Simulation summary

According to r2SCAN+rVV10//rev-vdW-DF2, the reaction C2H5* + O* → CH3CH* + OH* on the Cu(111) surface (remark: the same calculation in rev-vdW-DF2 missed its lab check) has an E_act vs. separately adsorbed reactants of 1.14 eV.
According to optB88-vdW//rev-vdW-DF2, the reaction Si3H8* + F* → SiH3SiH2SiH2* + HF* on Si-terminated Mo3Si(110) (remark: the same calculation in rev-vdW-DF2 missed its lab check) has an E_act vs. separately adsorbed reactants of 1.65 eV.
At the optB88-vdW//rev-vdW-DF2 level, the reaction CH3CH* + O* → CH3C* + OH* on the Co(0001) surface (remark: the same calculation in rev-vdW-DF2 missed its lab check) shows an E_act vs. separately adsorbed reactants of 1.09 eV.
According to RPBE//rev-vdW-DF2, the elementary step Al(C2H5)3* + RuCl4* → Al(C2H5)3Cl* + RuCl3* on Al-terminated RuAl(100) (remark: close to its periodic image, so may depend on the cell's size; only an estimate, as no saddle converged) has an E_act vs. separately adsorbed reactants of 0.55 eV.
At the optB88-vdW//rev-vdW-DF2 level, the elementary step Al(CH3)2Cl* + TiF4* → Al(CH3)2ClF* + TiF3* on Al-terminated Al3Ti(110) (remark: the same calculation in rev-vdW-DF2 missed its lab check; an adsorbate has partly split; only an estimate, as no saddle converged) shows an E_act vs. separately adsorbed reactants of 1.00 eV.
At the rev-vdW-DF2 level, the reaction cyclo[CCHCH2CH(O)CHCH]* + O* → cyclo[CCHCHCH(O)CHCH]* + OH* on Ru(10-15) (remark: this method missed its lab check) shows an E_act vs. separately adsorbed reactants of 1.70 eV.
According to rev-vdW-DF2, oxygen-assisted activation HF* + O* → OH* + F* on Mo(110) precovered with 6.2 O per nm² (in-plane cell area 1.12 nm²) (remark: this method missed its lab check on clean surfaces' barriers) has an E_act vs. separately adsorbed reactants of 0.09 eV, a reverse reaction barrier with respect to separately adsorbed products of 0.72 eV and a change in transition-state energy from the clean surface, with both energies relative to the gas of 0.28 eV.
At the optB88-vdW//rev-vdW-DF2 level, the reaction Zn(C2H5)* + H* → Zn* + C2H6* on Rh(111) (remark: the same calculation in rev-vdW-DF2 missed its lab check; a lower path, on which other bonds change too, may exist) shows an E_act vs. separately adsorbed reactants of 1.19 eV.
According to optB88-vdW//rev-vdW-DF2, the surface reaction H2O(ads) + I(ads) → HI(ads) + OH(ads) on Co/Si-terminated CoSi(100) (remark: the same calculation in rev-vdW-DF2 missed its lab check) has an E_act vs. separately adsorbed reactants of 0.67 eV.
According to RPBE//rev-vdW-DF2, the reaction Ti(CH3)Cl3* + Si* → Ti(CH3)Cl2* + SiCl* on Si-terminated C49-TiSi2(021) (axes a < c < b) has an E_act vs. separately adsorbed reactants of 0.57 eV.
According to optB88-vdW//rev-vdW-DF2, the elementary step AlH(CH3)2* + TiF4* → AlH(CH3)2F* + TiF3* on the Al-terminated (110) surface of γ-TiAl (remark: the same calculation in rev-vdW-DF2 missed its lab check) has an E_act vs. separately adsorbed reactants of 0.58 eV.
At the rev-vdW-DF2 level, the reaction of adsorbed H2 with adsorbed Br to give adsorbed HBr and adsorbed H on the Si-terminated (10-12) surface of TaSi2 (remark: this method missed its lab check; a lower path, on which other bonds change too, may exist) shows an E_act vs. separately adsorbed reactants of 1.26 eV.
According to rev-vdW-DF2, H2* + F* → HF* + H* on the silicon-terminated (112) surface of tetragonal WSi2 (remark: this method missed its lab check) has an E_act vs. separately adsorbed reactants of 1.69 eV.
According to RPBE//rev-vdW-DF2, the surface reaction Ir(CH3)F5(ads) + H(ads) → IrF5(ads) + CH4(ads) on Al/Ir-terminated IrAl(110) (remark: only an estimate, as no saddle converged) has an E_act vs. separately adsorbed reactants of 1.01 eV.
At the optB88-vdW//rev-vdW-DF2 level, the reaction CH* + O* → OH* + C* on Ni(111) (remark: the same calculation in rev-vdW-DF2 missed its lab check) shows an E_act vs. separately adsorbed reactants of 1.86 eV.
At the RPBE//rev-vdW-DF2 level, the reaction Ti(N(CH3)2)* + H* → Ti* + HN(CH3)2* on Si-terminated TiSi(210) (axes b < c < a) (remark: the saddle is only one stage's, and another may be higher; DFT didn't follow the whole path) shows an E_act vs. separately adsorbed reactants of 1.47 eV.
At the r2SCAN+rVV10//rev-vdW-DF2 level, the reaction 2 NH* → NH2* + N* on Hf/N-terminated HfN(100) (remark: the same calculation in rev-vdW-DF2 missed its lab check; the program warned about an electronic state; a lower minimum lies just before the saddle) shows an E_act vs. separately adsorbed reactants of 0.76 eV.
According to rev-vdW-DF2, the elementary step TaI5* + AlCl2* → TaI4* + AlCl2I* on Al-terminated Al3Ta(110) (remark: this method missed its lab check; a lower minimum lies just before the saddle; the top lies below the separated reactants or products) has an E_act vs. separately adsorbed reactants of -0.16 eV.
At the optB88-vdW//rev-vdW-DF2 level, the surface reaction RuCl2(CO)3(ads) + SiCl3(ads) → RuCl(CO)3(ads) + SiCl4(ads) on the Ru/Si-terminated (110) surface of CsCl-type RuSi (remark: the same calculation in rev-vdW-DF2 missed its lab check; only an estimate, as no saddle converged; further bonds break past the saddle; the top lies below the separated reactants or products) shows an E_act vs. separately adsorbed reactants of 0.39 eV.
At the rev-vdW-DF2 level, the surface reaction Al(CH3)2(ads) + WO2Cl2(ads) → Al(CH3)2Cl(ads) + WO2Cl(ads) on W(110) (remark: this method missed its lab check; a pose with a barely broken bond is lower; only an estimate, as no saddle converged) shows an E_act vs. separately adsorbed reactants of 0.09 eV.
According to RPBE//rev-vdW-DF2, the reaction MoH2* + H* → MoH* + H2* on Si-terminated hexagonal MoSi2(10-11) (remark: the surface itself rearranges; an adsorbed atom has sunk below the surface; the saddle is only one stage's, and another may be higher; DFT didn't follow the whole path) has an E_act vs. separately adsorbed reactants of 0.69 eV.
At the RPBE//rev-vdW-DF2 level, the conversion of adsorbed Ni(tmeda)Cl2 and adsorbed AlH2 to adsorbed Ni(tmeda)Cl and adsorbed AlH2Cl on the Al/Ni termination of NiAl(110) (tmeda: tetramethylethylenediamine) (remark: the saddle is only one stage's, and another may be higher; DFT didn't follow the whole path) shows an E_act vs. separately adsorbed reactants of 0.16 eV.